Task: estimate the r2SCAN + T-matrix and Boltzmann transport result for an O interstitial in aluminum nitride (neutral, 1e20 defects/cm³) (remark: this method missed its lab check).
Answer: in-plane (⊥ c) lattice thermal conductivity at 300 K 199 W/(m·K) and lattice contribution to the thermal conductivity in the c direction at 300 K 178 W/(m·K)

Q: What does r²SCAN give for Pca2₁ Hf0.5Zr0.5O2 with 3.12% Zn on cation sites, compensated by vacancies on 1.56% of O sites ((111) film at 0% biaxial strain, one quasi-random Zr16Hf15ZnO63 cell, single domain, axis 1 the long one and 3 along the polarization as counted from fluorite) (remark: not checked against measurements)?
A: The C44 is 83 GPa, the C55 is 78 GPa and the C66 is 115 GPa.